DFT results

- cubic Al₃BN₄ [P-43m, cubic], under 4.5 GPa: DFT (r2SCAN) average volume per atom 9.0 Å^3/atom
- rhombohedral Al₃In₂P₄Sb [R3m, rhombohedral], biaxial ε_∥ = +2%, (11-20) plane: DFT (r2SCAN) average volume per atom 24.9 Å^3/atom
- monoclinic CaSbO₂Cl [P2₁/m, monoclinic], biaxial ε_∥ = +2%, (001) plane: PBEsol+D3(BJ) average volume per atom 18.4 Å^3/atom
- monoclinic PbSnSSe [Cm, monoclinic]: DFT (r2SCAN) average volume per atom 27.5 Å^3/atom
- Mg4IrCu [I422]: DFT (PBEsol) average volume per atom 17.9 Å^3/atom
- orthorhombic SrBa₃SbBr₅ [Imm2, orthorhombic]: PET-OMat-S+D3(BJ) (machine-learned potential) average volume per atom 39.9 Å^3/atom
- tetragonal CoRuSc₄ [I422, tetragonal]: hybrid DFT (HSE06) average volume per atom 19.2 Å^3/atom
- triclinic TiMnF₆ [P-1, triclinic]: CHGNet 0.3.0 (machine-learned potential) average volume per atom 15.4 Å^3/atom
- rhombohedral Al₄BP₅ [R3m, rhombohedral]: GFN1-xTB (tight binding) average volume per atom 19.6 Å^3/atom
- In3PBi2 [P3m1]: DFT (LDA) average volume per atom 32.9 Å^3/atom
- monoclinic GaIn₃P₃As [Cm, monoclinic], biaxial ε_∥ = -2.4%, (001) plane: PET-MAD-S 1.6 (machine-learned potential) average volume per atom 24.3 Å^3/atom
- cubic AlCoIrZr [F-43m, cubic]: DFT (PBEsol) average volume per atom 14.7 Å^3/atom